SrMgAg5 [I-4m2], (100) surface, 3.6 Å film by DFT (PBEsol) -> electron work function 4.27 eV
Ta2AlC MAX phase [P63/mmc], (11-20) surface, 6.1 Å film by HSE06 hybrid DFT -> electron work function 3.76 eV
trigonal Y3Sb2Te [P-3m1], (11-20) surface, 8.6 Å film by HSE06 hybrid DFT -> electron work function 3.41 eV
tetragonal AlZn2CaSi [I-4m2], (100) surface, 6.0 Å film by DFT (PBEsol) -> electron work function 3.99 eV